{"compound": "reaction NH₂* + O* → NH* + OH* on the Ru(101̄1) surface", "method": "r2SCAN+rVV10//rev-vdW-DF2", "remark": "the same calculation in rev-vdW-DF2 missed its lab check; the barrier may be too low, as DFT didn't follow the whole path", "activation barrier from the separately adsorbed reactants [eV]": 0.96}
{"compound": "reaction MoO₂I₂* + B* → MoO₂I* + BI* on the Mo(110) surface", "method": "RPBE//rev-vdW-DF2", "activation barrier from the separately adsorbed reactants [eV]": 1.04}
{"compound": "reaction Ir(Me-amd)* + O* → Ir* + CH3NC(CH3)(O)NCH3* on Ir(111)", "system": "Me-amd: N,N'-dimethylacetamidinate", "method": "r2SCAN+rVV10//rev-vdW-DF2", "remark": "the same calculation in rev-vdW-DF2 missed its lab check; the saddle is only one stage's, and another may be higher; DFT didn't follow the whole path", "activation barrier from the separately adsorbed reactants [eV]": 1.60}
{"compound": "the reaction C6H6* + O* → cyclo[CCHCHCHCHCH]* + OH* on Rh(211)", "method": "r2SCAN+rVV10//rev-vdW-DF2", "remark": "the same calculation in rev-vdW-DF2 missed its lab check; the slab's lower magnetic state isn't used", "activation barrier from the separately adsorbed reactants [eV]": 1.31}